| compound | space group | functional | Coulomb repulsion μ* for phonons of 25 meV |
|---|---|---|---|
| MgZrNi<sub>4</sub> | F-43m | a calculation of the electrons' pair interaction (RPA screening on LDA's bands, with Morel-Anderson retardation) | 0.07 |